Simulation summary

Task: estimate the MPB, on r²SCAN with the gap of HSE06 result for triclinic In$_{3}$O$_{7}$Ta (space group P$\bar{1}$).
Answer: minimum wavelength for anomalous GVD in a waveguide 670 nm

Q: What does MPB, on r²SCAN with the gap of HSE06 give for 2H-GaSb (remark: the shortest wavelength that was tried)?
A: The minimum wavelength for anomalous GVD in a waveguide is 1939 nm.

Task: estimate the MPB, on r²SCAN with the gap of HSE06 result for orthorhombic LaO$_{6}$TaTi (space group Pna2$_{1}$).
Answer: minimum wavelength for anomalous GVD in a waveguide 647 nm

Q: What does MPB, on r²SCAN+rVV10 with the gap of HSE06 give for orthorhombic Sc$_{2}$SnTe$_{4}$ (space group Pnma) (remark: the shortest wavelength that was tried)?
A: The minimum wavelength for anomalous GVD in a waveguide is 1280 nm.

Q: What does MPB, on r²SCAN with the gap of HSE06 give for orthorhombic SiSr$_{2}$ (remark: the shortest wavelength that was tried)?
A: The minimum wavelength for anomalous GVD in a waveguide is 1689 nm.

Q: What does MPB, on r²SCAN with the gap of HSE06 give for Ca3Bi2Te6 (space group R-3m)?
A: The minimum wavelength for anomalous GVD in a waveguide is 913 nm.

Task: estimate the MPB, on r²SCAN with the gap of HSE06 result for orthorhombic O$_{5}$Sc$_{2}$Sr$_{2}$ (space group Cmce).
Answer: minimum wavelength for anomalous GVD in a waveguide 595 nm

Q: What does MPB, on r²SCAN with the gap of HSE06 give for HfTiO4 (space group P21212)?
A: The minimum wavelength for anomalous GVD in a waveguide is 639 nm.

Task: estimate the MPB, on r²SCAN with the gap of HSE06 result for Ra4ZrTi3O12 (space group I4mm).
Answer: minimum wavelength for anomalous GVD in a waveguide 659 nm

Task: estimate the MPB, on r²SCAN+rVV10 with the gap of HSE06 result for orthorhombic InLiS$_{2}$.
Answer: minimum wavelength for anomalous GVD in a waveguide 759 nm

Task: estimate the MPB, on r²SCAN with the gap of HSE06 result for monoclinic CaGeO$_{5}$Ti (space group C2/c).
Answer: minimum wavelength for anomalous GVD in a waveguide 728 nm

Q: What does MPB, on r²SCAN+rVV10 give for chalcopyrite GaLiTe$_{2}$ (space group I$\bar{4}$2d) (gap: own)?
A: The minimum wavelength for anomalous GVD in a waveguide is 927 nm.

Q: What does MPB, on r²SCAN+rVV10 with the gap of HSE06 give for KLaSi(CN2)4 (space group P21212)?
A: The minimum wavelength for anomalous GVD in a waveguide is 723 nm.

Task: estimate the MPB, on r²SCAN+rVV10 with the gap of HSE06 result for monoclinic As$_{2}$Ga$_{2}$Sr (space group P2$_{1}$/c) (remark: the shortest wavelength that was tried).
Answer: minimum wavelength for anomalous GVD in a waveguide 911 nm

Task: estimate the MPB, on r²SCAN with the gap of HSE06 result for Sn4TeS3 (space group Pm) (remark: the shortest wavelength that was tried).
Answer: minimum wavelength for anomalous GVD in a waveguide 1654 nm

Task: estimate the MPB, on r²SCAN with the gap of HSE06 result for monoclinic K$_{2}$O$_{4}$W (space group C2/m).
Answer: minimum wavelength for anomalous GVD in a waveguide 706 nm